BIMg$_2$N$_2$ (space group C2/c, no. 15) by SCAN+rVV10 -> volume 16 Å³ per atom
ZnIn2 (space group I4/mcm) by HSE06 hybrid DFT -> volume 23 Å³ per atom
Br$_2$ClCs$_3$ (space group Immm, no. 71) by MACE-MPA-0 (machine-learned potential) -> volume 47 Å³ per atom
In$_7$Ni$_4$Sn (space group P$\bar{4}$3m, no. 215) by DFT (PBEsol) -> volume 19 Å³ per atom
Cu2ScAlSe4 (space group I-42m), +1.5% biaxial strain in the (001) plane by r2SCAN meta-GGA -> volume 23 Å³ per atom
Li2Al2Se3Te (space group C2) by SevenNet-0+D3(BJ) (machine-learned potential) -> volume 24 Å³ per atom
ZrGe (space group F-43m) by MACE-MPA-0 (machine-learned potential) -> volume 29 Å³ per atom
ScAlN2 (space group R3m), at 12 GPa by r2SCAN meta-GGA -> volume 12 Å³ per atom